DFT results

rVV10 predicts that As substituting for Se in Nb2Pt3S8Se2 (P-3m1) (1 in 6) has an average DOS within approximately ±0.4 eV of the Fermi level of 0.389 states/eV per atom.
DFT-r2SCAN gives Co$_2$Pt$_6$Ni (Fmmm, no. 69) an average DOS within approximately ±0.4 eV of the Fermi level of 0.810 states/eV per atom, a spin polarisation in the vicinity of the Fermi level of -50.54 % and a max. atomic spin moment m$_s$ of 2.266 Bohr magnetons.
DFT-r2SCAN gives WMnRu$_2$ (Fm$\bar{3}$m, no. 225) an average DOS within approximately ±0.4 eV of the Fermi level of 0.352 states/eV per atom, a spin polarisation in the vicinity of the Fermi level of 32.85 % and a max. atomic spin moment m$_s$ of 3.844 Bohr magnetons.
HSE12s predicts that Bi substituting for In (site 2 of 2) in Sc9In3N2 (P-3m1) (1 in 6) has an average DOS within approximately ±0.4 eV of the Fermi level of 0.725 states/eV per atom.